Computed values

InSnF6 [R-3] was studied in r2SCAN, from the Fermi surface, where its average Drude plasma frequency equals 2.67 eV. Li7Si2 [P-3m1] was studied in r2SCAN meta-GGA, where its ΔEf equals -0.24 eV/atom. Within r2SCAN meta-GGA, Cu2CdTiS4 [Pc] is found to have a density ρ of 4.29 g cm⁻³ and an energy of cohesion of 4.03 eV/atom. CaPt3O6 [Immm] was studied in r2SCAN meta-GGA, where its thermal-conductivity-weighted median phonon mean free path at 300 K from r2SCAN BTE calculations equals 42.0 nm, its r2SCAN BTE 4ph share of heat-carrying phonon scattering at T = 300 K equals 4.7 % and its ratio of lattice thermal conductivity to coefficient of linear thermal expansion at 300 K (r2SCAN) equals 2.78 MW/m. Within r2SCAN+U, ScAlB2O6 [C2/c] (non-spin-polarized) is found to have a density ρ of 3.90 g cm⁻³. Within r2SCAN meta-GGA, Ba2HfTaO6(111) [Fm-3m] is found to have an E_vac − EF of 3.31 eV. Sr7Bi2F10 [I4/mmm] was studied in r2SCAN, from the optical spectrum, where its ħω_p (Drude) equals 3.41 eV. TiTa6MnFe8Sb8 [F-43m] was studied in r2SCAN meta-GGA, where its bulk modulus B0 equals 163 GPa.